Simulation summary

compound	space group	case	theory	remark	result	experiment
hcp Au	-	-	GGA-PBEsol	-	electronic DOS in a window of about ±0.2 eV centered on the Fermi energy 0.299 states/eV per atom; average vF 12.90 10⁵ m/s; Hill shear modulus 30.23 GPa; Hill Young's modulus EH 85.72 GPa; energy relative to fcc 3.28 meV/atom; isotropic Poisson ratio (VRH) 0.418	Au (Fm-3m): shear modulus = 27.5 GPa; Au (phase not stated): Young's modulus = 79 GPa (polycrystal, bonding wire, >99.99% purity), Poisson's ratio = 0.42 (rolled, annealed)
Bi₂GaSbTe₆	-	free-standing 2D crystal, on the lattice of Bi2InSbTe6	GGA-PBEsol	-	calculated direct band gap 0.762 eV	-
hcp Co	-	-	GGA-PBEsol	-	electronic DOS in a window of about ±0.2 eV centered on the Fermi energy 0.846 states/eV per atom; spin polarization around the Fermi energy -61.35 %; largest single-site spin moment (m_max) 1.646 μB	ordered moment = 1.72 μB (for Co, 0 K, neutron diffraction)
Cs2LiCoF6	R-3m	+2% biaxial strain in the (0001) plane	HSE	-	calculated bandgap energy 3.9 eV	-
W₃Mo₂CrN₆	C2/m, No. 12	+2.4% biaxial strain in the (001) plane, other dimensions held	MACE-MPA-0 (machine-learned potential)	-	strain energy 29.69 meV/atom; mean in-plane stress σ∥ (positive = tensile) 18.61 GPa	-
CaCdCl4	-	sheet, +3% uniaxial strain in its plane, at right angles to a shortest lattice vector	RPBE	-	strain energy 2.231 meV/atom; uniaxial stress as force per unit width (positive for tension) 0.598 N/m	-
InAl₅Sb₆	P31m, No. 157	-	PBEsol+D3	-	formation energy -0.1 eV atom⁻¹	-
TlPbI3	Pm-3m	-	GGA-PBEsol	-	incompressibility 18 GPa	-
In₃Ga₃P₄Sb₂	P3m1, No. 156	-	PET-OMat-S (machine-learned potential)	-	Hill shear modulus 26.99 GPa; Hill Young's modulus EH 69.11 GPa; elastic stiffness c11 88.56 GPa; elastic stiffness c12 32.11 GPa; elastic stiffness c13 30.86 GPa; elastic stiffness c33 108.8 GPa	-
Sc2CoMoO6	C2/m	-	GGA-PBE	doubtful	formation energy -2.3 eV atom⁻¹	-
As2Se3	R-3m	-	PBE+D3	-	formation energy -0.1 eV atom⁻¹	As2Se3 (phase not stated): formation enthalpy = -24.5 kcal/mol (298 K)
ZrPtGe	F-43m	-	LDA+SOC	-	hole effective mass mh* harmonically averaged over directions 0.328 mₑ	-
NiAl₅	C2/m, No. 12	-	GGA-PBE	-	lattice parameter a 14.12 Å; b 2.850 Å; c-axis length 4.733 Å; D_calc 3.577 g cm⁻³; average nearest-neighbor distance 2.665 Å; angle between the a and c axes of the conventional cell 109.3 degrees	-
CoNi₃Ge₂Si₂	Pmm2, No. 25	-	r²SCAN	-	formation energy -0.2 eV atom⁻¹	-
dhcp Ag	-	-	r²SCAN	-	electronic DOS in a window of about ±0.2 eV centered on the Fermi energy 0.266 states/eV per atom; average vF 14.15 10⁵ m/s; Hill shear modulus 29.27 GPa; Hill Young's modulus EH 80.25 GPa; elastic stiffness c11 140.3 GPa; elastic stiffness c12 90.70 GPa	Ag (Fm-3m): shear modulus = 28 GPa (single crystal), Young's modulus = 75.8 GPa (298 K)
PdFeGaAl	P4mm, No. 99	-	SevenNet-l3i5 (machine-learned potential)	without LO-TO splitting	highest-frequency Γ mode without LO–TO splitting 343 1/cm	-